DFT results

amorphous In-Ga-Zn oxide (In:Ga:Zn = 2:3:1), Zn atom (bonded to 4 O at 1.92 to 2.08 Å), defect-free, quenched sample 8 by LAK on r²SCAN geometries (remark: such values missed their lab check; a learned potential made the glass) → zinc-67 quadrupolar coupling C_Q 14.7 MHz
amorphous indium gallium zinc oxide with an atomic ratio of In:Ga:Zn = 3:1:1, O atom (bonded to 2 In, 1 Ga and 1 Zn; 3.08 Å from the defect) at interstitial H (charge -1; as a hydroxyl; nearest metals In at 2.3 Å, Zn at 2.3 Å, Zn at 2.6 Å, In at 2.7 Å and In at 2.8 Å) by HSE06 on r²SCAN geometries (remark: such values missed their lab check; a learned potential made the glass; it may ionize in a larger cell; metals trap two of the electrons, and in HSE06 such forms are almost never as stable as charge +1) → nuclear quadrupole coupling constant C_Q of ¹⁷O -2.54 MHz
ZB gallium arsenide, iridium substitutional on gallium, charge +1, spin 1/2, about C3v symmetry, nucleus: As with 4 Ga at 2.45 to 2.46 Å, 6.22 Å from the atom with the most spin, mean of 3 alike by r²SCAN on HSE06 geometries (remark: sensitive to the k-mesh) → spin-up minus spin-down electron count in the atom's Voronoi cell 0.019 electrons
amorphous gallium zinc oxide with an atomic Ga:Zn ratio of 1:1, Ga atom (bonded to 4 O; 3.49 Å from the defect) at an O vacancy (charge +2; the missing O was bonded to 2 Ga and 1 Zn; nearest metals Ga at 2.0 Å, Ga at 2.1 Å, Zn at 2.5 Å, Ga at 3.3 Å and Ga at 3.4 Å) by HSE06 on r²SCAN geometries (remark: such values missed their lab check; a learned potential made the glass) → ⁷¹Ga QCC (C_Q) 11.8 MHz